First-principles data

Q: What does optB88-vdW//rev-vdW-DF2 give for RuF adsorbed on Ru(0001) precovered with 3.9 O per nm² (1.02 nm² cell) (remark: the same calculation in rev-vdW-DF2 missed its lab check on clean surfaces)?
A: The formation energy referenced to solid Ru and gas-phase HF and H2 is 0.83 eV and the change in adsorption energy relative to the clean surface (positive = weaker binding) is 0.71 eV.